Computed values

a-InGaZnO$_4$ (cooling rate 270 K/ps), O atom (neighbours Zn at 1.87 Å (which has 4 O), Zn at 1.98 Å (5 O), In at 2.08 Å (6 O), In at 2.22 Å (6 O)), undefected host, quenched structure no. 3, broadening width 1 eV, energies corrected to reproduce the experimental peak in ZnO by r2SCAN with half a core hole (remark: not checked against measurements; a learned potential made the glass) -> maximum cross-section σ$_{max}$ of the 1st of 2 O K-edge absorption peaks 1.27 Mb, O K-edge XAS intensity at the top of peak 2 of 2 (as a cross section) 0.95 Mb
a-InGaZnO (In:Ga:Zn = 1:1:4), mean spectrum of 8 random O atoms, undefected host, quenched structure no. 2, broadening width 1 eV, energies corrected to reproduce the experimental peak in ZnO by r2SCAN with half a core hole (remark: not checked against measurements; a learned potential made the glass) -> height of the only peak in the O K-edge absorption cross-section 1.11 Mb